Computed values

* monoclinic CoIr2Zr (space group C2/m, No. 12): r2SCAN meta-GGA (remark: doubtful: a missing or small moment may come from starting with too little spin, or none) near-Fermi-level density of states (DOS, window half-width ≈ 0.4 eV) 0.876 states/eV per atom, G_Hill 141.1 GPa, aggregate Young's modulus Y (VRH) 358.2 GPa
* hexagonal Mo3Rb2As3 (space group P-6m2, No. 187): DFT-LDA near-Fermi-level density of states (DOS, window half-width ≈ 0.4 eV) 0.550 states/eV per atom
* BaCuSi (space group P213): HSE12s near-Fermi-level density of states (DOS, window half-width ≈ 0.4 eV) 0.494 states/eV per atom
* trigonal TaCs2Cl6 (space group P-3m1, No. 164): DFT (PBEsol) near-Fermi-level density of states (DOS, window half-width ≈ 0.4 eV) 0.776 states/eV per atom, G_Hill 7.13 GPa, aggregate Young's modulus Y (VRH) 18.26 GPa, c11 31.34 GPa, c12 10.73 GPa, c13 6.08 GPa
* tetragonal Sn2Rh (space group I4/mcm, No. 140), Rh-site Zr, 1 out of 8: HSE06 hybrid DFT near-Fermi-level density of states (DOS, window half-width ≈ 0.4 eV) 0.336 states/eV per atom
* tetragonal In4AgAu (space group P4/mmm, No. 123), Ag-site Li, 1 out of 4: r2SCAN+SOC near-Fermi-level density of states (DOS, window half-width ≈ 0.4 eV) 0.323 states/eV per atom
* monoclinic Al4Cu4Mo3 (space group Cm, No. 8): r2SCAN+D3(BJ) near-Fermi-level density of states (DOS, window half-width ≈ 0.4 eV) 0.472 states/eV per atom
* tetragonal Pt3ZrCa2Ge4 (space group P-4m2, No. 115), neutral vacancy on the Pt sublattice (8-fold site), 30-atom simulation cell: r2SCAN meta-GGA near-Fermi-level density of states (DOS, window half-width ≈ 0.4 eV) 0.444 states/eV per atom
* trigonal Ti2TaC2Si (space group P-3m1, No. 164): r2SCAN meta-GGA near-Fermi-level density of states (DOS, window half-width ≈ 0.4 eV) 0.263 states/eV per atom
* A15 AuNb3: TM near-Fermi-level density of states (DOS, window half-width ≈ 0.4 eV) 1.193 states/eV per atom
* orthorhombic Pt2V3 (space group Fmmm, No. 69): r2SCAN meta-GGA near-Fermi-level density of states (DOS, window half-width ≈ 0.4 eV) 0.812 states/eV per atom
* trigonal ZrB2 (space group P-3m1, No. 164): GAM near-Fermi-level density of states (DOS, window half-width ≈ 0.4 eV) 0.094 states/eV per atom
* orthorhombic CuRbF3 (space group Cmmm, No. 65), Rb-site Sr, 1 out of 6: HSE06 hybrid DFT (remark: doubtful: it relaxed to a cell whose proportions differ from the given one's by over 8%) near-Fermi-level density of states (DOS, window half-width ≈ 0.4 eV) 0.190 states/eV per atom
* hexagonal TiB2, Ti-site Rh, 1 out of 8: DFT (PBEsol) near-Fermi-level density of states (DOS, window half-width ≈ 0.4 eV) 0.231 states/eV per atom
* monoclinic Cr5Te4Se4 (space group C2/m, No. 12), Te-site Br, 1 out of 8: DFT (PBEsol) near-Fermi-level density of states (DOS, window half-width ≈ 0.4 eV) 0.391 states/eV per atom, near-E_F spin polarization 76.46 %, total spin magnetic moment of the cell 29.07 μ_B, largest atomic spin magnetic moment 3.005 μ_B
* monoclinic Y4SiSeS2 (space group P2/m, No. 10), neutral vacancy on the S sublattice (site 2 of 2), 32-atom simulation cell: DFT (PBEsol) near-Fermi-level density of states (DOS, window half-width ≈ 0.4 eV) 0.349 states/eV per atom
* monoclinic AlAg3 (space group C2/c, No. 15), neutral antisite Al on the Ag sublattice (next to 9 Ag and 3 Al), 32-atom simulation cell: r2SCAN meta-GGA near-Fermi-level density of states (DOS, window half-width ≈ 0.4 eV) 0.257 states/eV per atom
* rhombohedral YLa3Ba4Te8 (space group R-3m, No. 166), Ba-site Sr (site 1 of 2), 1 out of 8: DFT (PBEsol) near-Fermi-level density of states (DOS, window half-width ≈ 0.4 eV) 0.510 states/eV per atom
* cubic NiRuSc2 (space group Fm-3m, No. 225), neutral antisite Ni on the Ru sublattice, 32-atom simulation cell: r2SCAN meta-GGA near-Fermi-level density of states (DOS, window half-width ≈ 0.4 eV) 0.479 states/eV per atom
* monoclinic Ti2NbHf3C6 (space group C2/m, No. 12), neutral vacancy on the Ti sublattice, 24-atom simulation cell: r2SCAN+SOC near-Fermi-level density of states (DOS, window half-width ≈ 0.4 eV) 0.290 states/eV per atom
* C15 Co2Zr, Zr-site Y, 1 out of 8: r2SCAN meta-GGA near-Fermi-level density of states (DOS, window half-width ≈ 0.4 eV) 1.204 states/eV per atom
* Ta2Mo (space group P-3m1), neutral Mo vacancy, 36-atom cell: r2SCAN meta-GGA near-Fermi-level density of states (DOS, window half-width ≈ 0.4 eV) 1.006 states/eV per atom
* Sc4O5 (space group I4/m), neutral O vacancy (5-fold site), 36-atom cell: r2SCAN+D3(BJ)-ATM near-Fermi-level density of states (DOS, window half-width ≈ 0.4 eV) 0.324 states/eV per atom
* triclinic SnIn2Ag8 (space group P-1, No. 2), neutral vacancy on the In sublattice, 33-atom simulation cell: r2SCAN+SOC near-Fermi-level density of states (DOS, window half-width ≈ 0.4 eV) 0.278 states/eV per atom
* tetragonal Rh2RuTa (space group P4/mmm, No. 123), neutral antisite Rh on the Ta sublattice, 32-atom simulation cell: r2SCAN meta-GGA near-Fermi-level density of states (DOS, window half-width ≈ 0.4 eV) 0.814 states/eV per atom
* tetragonal AgNiSc2 (space group P4/mmm, No. 123), neutral antisite Ag on the Sc sublattice, 32-atom simulation cell: r2SCAN meta-GGA near-Fermi-level density of states (DOS, window half-width ≈ 0.4 eV) 0.677 states/eV per atom
* rhombohedral Al8TiHf3 (space group R3m, No. 160): r2SCAN+SOC near-Fermi-level density of states (DOS, window half-width ≈ 0.4 eV) 0.353 states/eV per atom
* D03 Fe3Si, Fe-site Ta (next to 4 Fe and 4 Si), 1 out of 24: r2SCAN meta-GGA near-Fermi-level density of states (DOS, window half-width ≈ 0.4 eV) 0.693 states/eV per atom, near-E_F spin polarization -41.47 %, total spin magnetic moment of the cell 50.2 μ_B, largest atomic spin magnetic moment 2.756 μ_B
* monoclinic Rh2Mn3Se8 (space group C2/m, No. 12): r2SCAN+rVV10 (remark: not the ground state) near-Fermi-level density of states (DOS, window half-width ≈ 0.4 eV) 0.256 states/eV per atom, near-E_F spin polarization 55.05 %, largest atomic spin magnetic moment 4.460 μ_B
* orthorhombic In2Ag3Au8 (space group Cmmm, No. 65), neutral antisite Au on the Ag sublattice (12-fold site), 26-atom simulation cell: DFT (PBEsol) near-Fermi-level density of states (DOS, window half-width ≈ 0.4 eV) 0.302 states/eV per atom
* Y3Co (space group Pnma): HSE06 hybrid DFT near-Fermi-level density of states (DOS, window half-width ≈ 0.4 eV) 0.811 states/eV per atom
* Co2PdNi6 (space group C2/m), neutral Co-on-Pd antisite, 36-atom cell: DFT (PBEsol) near-Fermi-level density of states (DOS, window half-width ≈ 0.4 eV) 1.285 states/eV per atom, near-E_F spin polarization -68.29 %, total spin magnetic moment of the cell 31.93 μ_B, largest atomic spin magnetic moment 1.805 μ_B